DFT results

Formula	Space group	System	Theory	Remark	Result
rutile-type IrO2	-	[100], [001] shear strain component = +1.12%	PBEsol	-	density of states within about 0.2 eV of the Fermi level 0.475 states/eV per atom; energy relative to the unstrained cell 0.461 meV/atom; shear stress 1.255 GPa
Zr3ZnAl2	P4/mmm	-	r2SCAN	-	density of states within about 0.2 eV of the Fermi level 0.817 states/eV per atom; Drude plasma energy (mean over directions) 4.564 eV; Drude plasma energy (in the basal plane) 5.104 eV; Drude plasma energy (along c) 3.226 eV; resistivity times mean free path, ρλ (mean over directions) 10.32 10⁻¹⁶ Ω m²; resistivity times mean free path, ρλ (in the basal plane) 8.152 10⁻¹⁶ Ω m²
MgCuPdZn	F-43m	-	rSCAN	-	density of states within about 0.2 eV of the Fermi level 0.311 states/eV per atom; mean Fermi velocity 11.09 10⁵ m/s
CdCu	P-6m2	in the unit cell of AuCu	sX-LDA	-	density of states within about 0.2 eV of the Fermi level 0.263 states/eV per atom; mean Fermi velocity 13.86 10⁵ m/s
Ti4NbCu3	P4/mmm	-	r2SCAN	-	density of states within about 0.2 eV of the Fermi level 0.946 states/eV per atom; spin polarisation near the Fermi level 5.15 %; largest spin moment on one atom 0.835 μB
NbP	R3m	-	r2SCAN-L	-	density of states within about 0.2 eV of the Fermi level 0.735 states/eV per atom; mean Fermi velocity 3.463 10⁵ m/s
TaPd2	Immm	+3.6% (001) biaxial strain	MS2	doubtful: the average over energy may be far from the value at the Fermi level itself, and can even change the other way	density of states within about 0.2 eV of the Fermi level 0.634 states/eV per atom
ScIr2Ga2	I4/mmm	-	r2SCAN	-	density of states within about 0.2 eV of the Fermi level 0.447 states/eV per atom; shear modulus (Hill average) 39.50 GPa; Young's modulus (Hill average) 109.4 GPa; elastic constant C11 206.5 GPa; elastic constant C12 138.9 GPa; elastic constant C13 123.4 GPa
In2B3Sb5	R3m	-	PBEsol	doubtful	density of states within about 0.2 eV of the Fermi level 0.379 states/eV per atom
ZrNi6Al	P4/mmm	at 4 GPa	PBEsol	-	density of states within about 0.2 eV of the Fermi level 0.730 states/eV per atom
NbRu4Zn2Ge	P4/mmm	-	AM05	-	density of states within about 0.2 eV of the Fermi level 0.800 states/eV per atom
KLiHgF6	P312	-	PBEsol	-	density of states within about 0.2 eV of the Fermi level 1.131 states/eV per atom